Calculated properties

* orthorhombic Cr1 Nb14 Ti1 (space group Cmmm): r²SCAN quadrupole coupling size (Cr) 1.47 MHz, highest NQR line (Cr) 0.772 MHz
* tetragonal Co4 Ge4 Sc1 Sn2 (space group I-42m): r²SCAN quadrupole coupling size (Ge) 74.2 MHz, highest NQR line (Ge) 12.4 MHz